Computed values

Within r2SCAN meta-GGA, YNbN2 in P6_3/mmc, no. 194 (remark: no self-trapped carrier was found) is found to have a hole self-trapping energy of 0.00 eV.

Within HSE06 with spin-orbit coupling where it matters, over all directions, CuInW2O8 in C2/c, no. 15 is found to have an electron effective mass of 2.01 electron masses.

Within r2SCAN+rVV10, hexagonal GdInO3 is found to have a bulk modulus of 158 GPa.

Rh2AuSn4 in C2/m, no. 12 was studied in r2SCAN meta-GGA, where its magnetic moment equals 0.00 μB per atom.

Within r2SCAN meta-GGA, a dilute P solute in CoNi3Si4 in Pm is found to have a heat of solution of P of -0.40 eV, a heat of solution of P at saturation of 0.06 eV and a change of volume by one atom of P of -0.4 Å³.

Within vdW-DF-cx, Ca2Ga2Se2S3 in P-3m1, no. 164 is found to have a volume of 23.9 Å³ per atom.

Within r2SCAN meta-GGA, PrTiN2 in Pmmn (remark: 4f moments left out) is found to have a magnetic moment of 0.00 μB per atom.

Within HSE06 hybrid DFT, LiTlCdSe3 in Cm, no. 8 is found to have a calculated band gap of 1.43 eV.

Within r2SCAN meta-GGA, Mg5HfPt6 in Cmmm, no. 65 is found to have a volume of 16.0 Å³ per atom.

Within r2SCAN meta-GGA, a neutral selenium vacancy in K3AgSn3Se8 in P4/nbm, no. 125 is found to have a change of the net moment by a vacancy of 0.00 μB.

Within r2SCAN meta-GGA, ZnSn(BO3)2 in R-3, no. 148 is found to have a binding energy of a hydrogen-like donor of 114.2 meV, an orbital radius of a hydrogen-like donor of 6.7 Å and a static permittivity that screens a point charge of 9.7.

Within r2SCAN meta-GGA, UNiB4 in I4/mmm is found to have a largest atomic moment of 1.75 μB, a magnetisation of 0.00 T, a size of the spin polarisation at Fermi level of 0.00 % and a lead of parallel spins over the best other order of -5 meV per magnetic atom.

Within DFT (PBEsol), RbRe3As2 in C2/m is found to have a surface energy of the lowest termination of the easiest face of 0.20 J/m² and a work function of the lowest termination of the easiest face of 1.37 eV.

GdNi3AlB in P6/mmm, no. 191 was studied in r2SCAN meta-GGA, where its magnetic moment equals 1.29 μB per atom.

Ca4Sn2O in I4_1/amd, no. 141 was studied in HSE06 hybrid DFT, where its calculated band gap equals 0.00 eV.

The (012) surface of Zr2CoAs in P21/m was studied in r2SCAN meta-GGA, where its surface energy equals 1.49 J/m².